First-principles data

Crystal	Symmetry	System	Theory	Result
LiLaGeS3	Pnma	-	r²SCAN+rVV10	B_0 48 GPa
LiC32O4N2H33	P1	(100) surface plane	r²SCAN+D4	specific surface energy 0.12 J m⁻²
Ru2NbGe	I4/mmm	(102) surface plane	r2SCAN	E_vac − E_F 4.01 eV
YCoAl	Imma	(101) surface plane	r2SCAN	E_vac − E_F 2.90 eV